With rev-vdW-DF2, we obtain for the reaction Cu(CH3C(O)CHC(CH2)O)(acac)* → Cu(acac)* + CH3C(O)CHC(CH2)O* on Al/Cu-terminated η2-CuAl(001) (axes b < c < a) (acac: acetylacetonate) a Cu–O distance in the transition state, breaking bond of 3.04 Å, a modulus of the imaginary harmonic frequency of the transition structure on a rigid slab of 27 cm-1, a Q_ads^TS (Bader, net) of -2.54 e and a ZPE difference between transition state and initial state of -0.01 eV.
Calculations on the reaction Cu(dmap)2* → Cu(dmap)* + dmap* on Al-terminated θ-CuAl2(001) (dmap: 1-dimethylamino-2-propoxide) with rev-vdW-DF2 yield a Cu–O distance in the transition state, breaking bond of 3.23 Å, a modulus of the imaginary harmonic frequency of the transition structure on a rigid slab of 31 cm-1 and a Q_ads^TS (Bader, net) of -2.32 e.